Simulation summary

r2SCAN + SOC gives electrons in the conduction band of B2 Ir2 Zn1 [I4/mmm, no. 139] (remark: The undoped crystal's own electrons and holes change the coefficient by 10 μV/K or more up to 10²¹ per cm³ at 300 K, up to 10²¹ at 600 K and up to 10²¹ at 900 K, and the second set's often at heavier doping and lower temperature too. Those values, of which some even have their sign reversed, hang on the overlap, and on giving electrons and holes the same relaxation time. r2SCAN can close a real gap. HSE06 gives these bands no gap) a S (600 K, doping 1e+18 cm⁻³) of 8 uV/K, a S (600 K, doping 1e+19 cm⁻³) of 8 uV/K, a S (600 K, doping 1e+20 cm⁻³) of 6 uV/K and a S (600 K, doping 1e+21 cm⁻³) of -17 uV/K. DFT-r2SCAN predicts that Cr1 Cu1 Ge1 S4 [Imma, no. 74] has a formation energy from the elements of -0.65 eV atom⁻¹. DFT-r2SCAN predicts that Fe2 Si1 Ti1 [Fm-3m, no. 225] has a Frohlich mass (hole) of 0.57 m0 and an electron Fröhlich mass of 2.1 m0. HSE06 + SOC predicts that lead diselenide [Pa-3, no. 205] has a σ/τ at zero doping and T = 300 K of 0.0013 ×10¹⁸ per Ω m s, a σ/τ at zero doping and T = 600 K of 0.079 ×10¹⁸ per Ω m s and a σ/τ at zero doping and T = 900 K of 0.48 ×10¹⁸ per Ω m s.